(-111)-oriented monoclinic HfO2 after surface hydroxylation (2.3 × 10¹⁴ terminal and 2.3 × 10¹⁴ bridging OH groups/cm²), surface O atom (bonded to H and Hf, and to Ti of the adsorbate; 0.1 Å above the adsorbate-free surface's top heavy atom) beside intact adsorbed TiF4, at a coverage of 0.76/nm² | PBEsol ΔSCF on r2SCAN+rVV10 geometries (remark: its lab check passed, but had no case like this) | binding energy E_b of the oxygen 1s level with respect to the vacuum level of the surface without adsorbates (calibrated to one measured line) 537.11 eV | O 1s core-level shift with respect to the substrate line 1.77 eV